DFT results

Ru(acac)2(CO)₂* -> Ru(CH₃C(O)CHC(CH₂)O)(acac)(CO)₂* + H* on Ru(101̄5), Al precoverage 5.9 per nm² (1.69 nm² cell, acac: acetylacetonate) was studied in r2SCAN+rVV10//rev-vdW-DF2 (remark: the same calculation in rev-vdW-DF2 missed its lab check on clean surfaces' barriers; the clean surface was searched harder than the layer; the clean surface's value is doubtful; it binds differently on the clean surface), where its transition-state energy relative to that on the clean surface, both referenced to the gas phase equals -0.57 eV.